Computed values

compound & case & functional & remark & mean optical permittivity \\
\hline
P42/nmc-phase HfO2 whose cation sites are 18.8% Yb and whose O sites are 4.69% vacant, the vacancies compensating the dopant & stress-free, Hf26Yb6O61 SQS supercell, one configuration & LDA & not checked against measurements; the tetragonal cell is distorted, and is tetragonal only on average; nearer to cubic than to tetragonal & 5.01 \\
P42/nmc-phase ZrO2 whose cation sites are 6.25% Gd and whose O sites are 1.56% vacant, the vacancies compensating the dopant & in-plane cell vectors of the polar phase's (001) plane scaled by +1% biaxial strain, own orientation of lowest energy, one special quasi-random Zr30Gd2O63 cell & LDA & not checked against measurements & 5.45 \\
P42/nmc-phase HfO2 whose cation sites are 6.25% Eu and whose O sites are 1.56% vacant, the vacancies compensating the dopant & stress-free, Hf30Eu2O63 SQS supercell, one configuration & LDA & not checked against measurements; the tetragonal cell is distorted, and is tetragonal only on average; the cell is held, and may deform if free & 5.15 \\
tetragonal (P42/nmc) ZrO2 with Mg on 3.12% of the cation sites and Mo on 3.12% of the cation sites & stress-free, one quasi-random Zr30MgMoO64 cell & HSE06 & not checked against measurements & 4.72 \\
tetragonal (P42/nmc) HfO2 with Al on 6.25% of the cation sites and compensating vacancies on 1.56% of the O sites & clamped to the polar phase's (001) plane at -2% biaxial strain, in its own lowest orientation, one quasi-random Hf30Al2O63 cell & r2SCAN+rVV10 & not checked against measurements; the tetragonal cell is distorted, and is tetragonal only on average & 4.63 \\
m-phase Hf0.5Zr0.5O2 (P21/c) with a germanium content of 25% of all cations & stress-free, Hf12Zr12Ge8O64 SQS supercell, one configuration & LDA & not checked against measurements; the monoclinic phase is strongly distorted & 5.05 \\
Y–Sc co-doped polar o-phase HfO2 (Pca2_1) with Y on 3.12% and Sc on 3.12% of cation sites, compensated by vacancies on 1.56% of O sites & stress-free, Hf30YScO63 SQS supercell, one configuration & r2SCAN+rVV10 & not checked against measurements & 4.68 \\
polar orthorhombic (Pca21) ZrO2 with Sr on 3.12% of the cation sites and Mo on 3.12% of the cation sites & stress-free, Zr30SrMoO64 SQS supercell, one configuration & PBEsol & not checked against measurements & 5.61 \\